## cubic boron phosphide, S substituting for P, 1 in 27
r2SCAN results
lattice constant a: 4.530 Å
mean distance from the doped site to its 4 nearest neighbours: 1.992 Å
change in volume per atom: -0.102 %

## TiSnS3Se (No. 156), Bi substituting for Sn, 1 in 4
PBE+D3(BJ) results
lattice constant a: 3.608 Å
change in volume per atom: 1.571 %

## YIn3N4 (No. 221), Si substituting for N (next to 4 In and 2 Y), 1 in 16
r2SCAN results
lattice constant a: 4.807 Å
mean distance from the doped site to its 6 nearest neighbours: 2.574 Å
change in volume per atom: 4.837 %

## WMoS3Se (No. 156)
PBE+D3(BJ) results
lattice constant a: 3.181 Å
lattice constant c: 24.51 Å